DFT results

r2SCAN+rVV10 predicts that WO$_{8}$P$_{2}$ (C2/m) has a formation energy of -2.29 eV atom⁻¹.
r2SCAN meta-GGA predicts that Er2C2Se (C2/c) has a compression modulus of 90 GPa.
r2SCAN meta-GGA gives ScMn6GaGe5 (P-6m2) a formation energy of -0.28 eV atom⁻¹.
r2SCAN meta-GGA predicts that Mg2Ag6In (I4/mmm) has a crystal density of 8.25 g cm⁻³, a formation energy ΔE$_{cp}$ relative to the most competing phases of 29 meV/atom, a cohesive energy of 2.66 eV atom⁻¹ and a DOS(E$_{F}$) of 0.27 per eV per atom.